Simulation summary

Task: estimate the HSE result for interstitial Ag in alpha-quartz silicon(IV) oxide (charge +2, spin 1/2, about C2 symmetry, nucleus: O with 2 Si at 1.63 to 1.66 Å and 1 Ag at 2.50 Å, 2.5 Å from the atom with the most spin, mean of 2 alike).
Answer: net p-electron spin within the atom's projector augmented-wave sphere 0.022 electrons

Task: estimate the PBE0-D3(BJ) result for the gas-phase reaction TaCl4(dmae) → TaCl4 + dmae (dmae: 2-dimethylaminoethoxo) (remark: not checked against measurements).
Answer: enthalpy of bond dissociation at 298 K 441.4 kJ/mol and ΔrS(298 K, 1 bar) 228 J/(mol K)